Simulation summary

## surface reaction RhH(PF3)2_ads → Rh(PF3)2_ads + H_ads on RhAl(110), Al/Rh termination
RPBE//rev-vdW-DF2 results
barrier height from the adsorbed reactant to the transition state: 0.07 eV

## loss of one Cl atom from adsorbed SiClF2 to the surface, forming SiF2* and Cl*, on Si-terminated NiSi2(111)
RPBE//rev-vdW-DF2 results
barrier height from the adsorbed reactant to the transition state: 0.98 eV

## the reaction CH2NCH* → CHNCH* + H* on Ir(111)
optB88-vdW//rev-vdW-DF2 results
remark: the same calculation in rev-vdW-DF2 missed its lab check
barrier height from the adsorbed reactant to the transition state: 0.86 eV

## CCHCHCC* dissociation into CHCHC* and C2* on Mo(321)
rev-vdW-DF2 results
remark: this method missed its lab check
barrier height from the adsorbed reactant to the transition state: 1.08 eV

## the reaction CCCC* → CCC* + C* on Si-terminated CoSi2(111)
rev-vdW-DF2 results
remark: this method missed its lab check; the surface itself rearranges; the saddle has no imaginary mode on a rigid slab
barrier height from the adsorbed reactant to the transition state: 1.79 eV

## loss of one H atom from adsorbed CH3CH2CH to the surface, forming CH3CH2C* and H*, on Al-terminated Al3Ta(110)
optB88-vdW//rev-vdW-DF2 results
remark: the same calculation in rev-vdW-DF2 missed its lab check
barrier height from the adsorbed reactant to the transition state: 0.92 eV

## Co(CO)4* dissociation into Co(CO)3* and CO* on Co(0001)
rev-vdW-DF2 results
remark: this method missed its lab check; a ligand is bound by another atom than usual; it probably has a faster way to split; further bonds break past the saddle
barrier height from the adsorbed reactant to the transition state: 0.24 eV

## the reaction CH3OH* → CH3O* + H* on Pt(111)
optB88-vdW//rev-vdW-DF2 results
remark: the same calculation in rev-vdW-DF2 missed its lab check
barrier height from the adsorbed reactant to the transition state: 0.83 eV
ETS − E(gas-phase reactant): 0.23 eV

## CH2CHCHCH2O* → CH2CHCHCHO* + H* on Rh(211)
optB88-vdW//rev-vdW-DF2 results
remark: the same calculation in rev-vdW-DF2 missed its lab check
barrier height from the adsorbed reactant to the transition state: 0.45 eV

## the reaction Cu(CH3CH(CH2)NC(CH3)NCH(CH3)CH3)* → Cu* + CH3CH(CH2)NC(CH3)NCH(CH3)CH3* on Al-terminated θ-CuAl2(001)
rev-vdW-DF2 results
remark: this method missed its lab check; the saddle has no imaginary mode on a rigid slab; the surface itself rearranges
barrier height from the adsorbed reactant to the transition state: 0.63 eV

## reaction Ru(CH3CH)Cp(CO)2* → RuCp(CO)2* + CH3CH* on Ru(10-15)
RPBE//rev-vdW-DF2 results
barrier height from the adsorbed reactant to the transition state: 0.02 eV

## the reaction HCHO* → HCO* + H* on W(110)
rev-vdW-DF2 results
remark: this method missed its lab check
barrier height from the adsorbed reactant to the transition state: 0.33 eV
ETS − E(gas-phase reactant): -2.14 eV

## surface reaction CHC_ads → C2_ads + H_ads on CoAl(110), Al/Co termination
optB88-vdW//rev-vdW-DF2 results
remark: the same calculation in rev-vdW-DF2 missed its lab check
barrier height from the adsorbed reactant to the transition state: 1.33 eV

## reaction Ti(N(CH3)2)(Cp)* → Ti(Cp)* + N(CH3)2* on N/Ti-terminated TiN(100)
r²SCAN+rVV10//rev-vdW-DF2 results
remark: the same calculation in rev-vdW-DF2 missed its lab check; the saddle has no imaginary mode on a rigid slab
barrier height from the adsorbed reactant to the transition state: 1.76 eV

## the reaction RhCl(CO)2* → RhCl(CO)* + CO* on Si-terminated MnP-type RhSi(011) (axes b < a < c)
optB88-vdW//rev-vdW-DF2 results
remark: the same calculation in rev-vdW-DF2 missed its lab check; it probably has a faster way to split; DFT didn't follow the whole path
barrier height from the adsorbed reactant to the transition state: 0.41 eV
ETS − E(gas-phase reactant): -3.05 eV

## loss of one H atom from adsorbed TiH(CH3)Cl2 to the surface, forming Ti(CH3)Cl2* and H*, on Al-terminated Al3Ti(110)
RPBE//rev-vdW-DF2 results
barrier height from the adsorbed reactant to the transition state: 0.77 eV

## reaction Ti(N(CH3)2)4* → Ti(N(CH3)2)3* + N(CH3)2* on Si-terminated TiSi(210) (axes b < c < a)
RPBE//rev-vdW-DF2 results
remark: the barrier may be too low, as DFT didn't follow the whole path; the reactant is unbound in this method, so this means little; the top lies below the separated reactants or products
barrier height from the adsorbed reactant to the transition state: -0.08 eV

## loss of one F atom from adsorbed SiClF2 to the surface, forming SiClF* and F*, on Si-terminated TaSi2(10-12)
r²SCAN+rVV10//rev-vdW-DF2 results
remark: the same calculation in rev-vdW-DF2 missed its lab check; the top lies below the separated reactants or products
barrier height from the adsorbed reactant to the transition state: 0.23 eV

## loss of one Br atom from adsorbed SiBr3Cl to the surface, forming SiBr2Cl* and Br*, on Si-terminated NbSi2(10-12)
rev-vdW-DF2 results
remark: this method missed its lab check
barrier height from the adsorbed reactant to the transition state: 0.27 eV
ETS − E(gas-phase reactant): -0.23 eV

## loss of one H atom from adsorbed CH3NC(CH3)NCH2 to the surface, forming CH3NC(CH3)NCH* and H*, on Al-terminated RuAl(100)
RPBE//rev-vdW-DF2 results
barrier height from the adsorbed reactant to the transition state: 1.51 eV
ETS − E(gas-phase reactant): -0.83 eV

## bond scission in Mo(NH)I3* to give MoI3* and NH* on a β-Mo2N(001) slab terminated by Mo and N atoms
r²SCAN+rVV10//rev-vdW-DF2 results
remark: the same calculation in rev-vdW-DF2 missed its lab check; the program warned about an electronic state; only an estimate, as no saddle converged
barrier height from the adsorbed reactant to the transition state: 0.89 eV

## the reaction CH3O* → HCHO* + H* on Ru/Si-terminated CsCl-type RuSi(110)
r²SCAN+rVV10//rev-vdW-DF2 results
remark: the same calculation in rev-vdW-DF2 missed its lab check
barrier height from the adsorbed reactant to the transition state: 1.10 eV

## the reaction SiCl3F* → SiCl3* + F* on Si-terminated C54-TiSi2(111)
rev-vdW-DF2 results
remark: this method missed its lab check; DFT didn't follow the whole path
barrier height from the adsorbed reactant to the transition state: 0.76 eV
ETS − E(gas-phase reactant): 0.39 eV

## surface reaction CH3NCH2CH2N_ads → CH2NCH2CH2N_ads + H_ads on NiAl(110), Al/Ni termination
optB88-vdW//rev-vdW-DF2 results
remark: the same calculation in rev-vdW-DF2 missed its lab check
barrier height from the adsorbed reactant to the transition state: 1.17 eV